Computed values

Q: What does r²SCAN+rVV10 on rescaled r²SCAN geometries give for an interstitial O atom in MoP in P6̄m2, hexagonal (in equilibrium with H₂O and H₂ at 1 bar each, compound phases excluded) (remark: not checked against measurements)?
A: The log10 of the oxygen solubility (atoms per host atom) at 100 °C is -35.6, the log10 of the oxygen solubility (atoms per host atom) at 400 °C is -20.8 and the log10 of the oxygen solubility (atoms per host atom) at 800 °C is -13.8.

Task: estimate the r²SCAN+rVV10 result for wurtzite GaN with Be on 25% of the cation sites and Sn on 25% of the cation sites (stress-free, one quasi-random Ga24Be12Sn12N48 cell, lowest unconstrained path found for polarization reversal in 48 formula units).
Answer: average volume per cation in the transition-state structure 23.05 Å3, c/a ratio at the transition state 1.665 and theoretical E_gap (at the transition state) 0.9 eV

Task: estimate the r²SCAN+rVV10//rev-vdW-DF2 result for the reaction Ti(CH3)2Cp2* + H* → Ti(CH3)2(Cp)* + CpH* on Si-terminated C49-TiSi2(021) (axes a < c < b) (remark: the same calculation in rev-vdW-DF2 missed its lab check; the saddle is only one stage's, and another may be higher; the barrier may be far too high, as the path may not begin at the reactant's lowest pose; DFT didn't follow the whole path).
Answer: barrier height from the separately adsorbed reactants 2.14 eV

Task: estimate the TASK on r²SCAN geometries result for InAs (F-43m) with a substitutional tin concentration of 1.1×10²¹ cm⁻³ (6.25% of the arsenic sublattice) (periodic impurity array (q = 0), undoped r2SCAN+rVV10 latt. params., w/o SOC) (remark: not checked against measurements).
Answer: shift of the valence band maximum on doping, referenced to the host atomic cores 0.337 eV, spectral weight retained by the valence band edge 79 %, proportion of the VBM wavefunction residing on Sn 16 %, doping-induced conduction band edge shift (aligned at the host cores) 0.197 eV, retained spectral weight at the conduction band minimum (CBM) 95 % and Sn character of the CBM 2.5 %

Task: estimate the DFT-HSE06 result for Ga substituting for Mg neighboring Li substituting for Mg in periclase (MgO) (charge +1, spin 1/2, about Cs symmetry, nucleus: Mg with 6 O at 2.00 to 2.22 Å, 2.22 Å from the atom with the most spin) (remark: HSE06, which gave the structure, may spread the hole too far; the isotropic part lacks core polarization).
Answer: magnesium-25 hyperfine interaction along the principal axis of weakest coupling 5.03 MHz, ²⁵Mg principal hyperfine coupling constant of intermediate magnitude 6.91 MHz and largest-magnitude principal value of the ²⁵Mg hyperfine tensor 6.91 MHz

Q: What does optB88-vdW//rev-vdW-DF2 give for the reaction CH2NH2* → CH2* + NH2* on Al/Cu-terminated η2-CuAl(001) (axes b < c < a) (remark: not checked against measurements)?
A: The reaction energy with each species adsorbed separately is -0.53 eV.

Q: What does DFT-r2SCAN give for an In atom (with a share of the trapped electrons; neighbours O at 2.14, 2.22 and 2.29 Å; nearest metal In at 2.98 Å; 1.41 Å from the defect) at an O vacancy (charge 0; the missing O was bonded to 2 In and 1 Ga; nearest metals In at 1.4 Å, In at 2.3 Å, Ga at 2.4 Å, In at 3.1 Å and Zn at 3.2 Å) in amorphous InGaZnO₄ quenched at 3 K/ps (remark: such values missed their lab check, which had only other elements; a learned potential made the glass)?
A: The nuclear quadrupole interaction constant C_Q(¹¹⁵In) is 319 MHz and the quadrupolar asymmetry parameter ηQ is 0.40.

Task: estimate the r²SCAN on HSE06 geometries result for an interstitial H atom neighboring an interstitial H atom in zircon (ZrSiO₄) (charge +1, spin 1/2, about C1 symmetry, nucleus: H with 1 O at 0.99 Å, part of the defect, 2.6 Å from the atom with the most spin) (remark: this charge is never the stable one).
Answer: isotropic hyperfine constant a of the ¹H nucleus 15.8 MHz, ¹H anisotropic hyperfine constant b (A∥ = a + 2b) 3.65 MHz and local spin population from Voronoi analysis 0.015 electrons